Computed values

At the r2SCAN level, ZrNi2P2 [I4/mmm, tetragonal] (-1% isotropic strain within the (100) plane) shows a lowest Γ-point phonon frequency excluding acoustic modes (imaginary reported as negative) of 151.8 1/cm. At the HSE06 level, NaAgHgGeSSe3 [P1] shows a calculated lowest direct bandgap of 1.283 eV.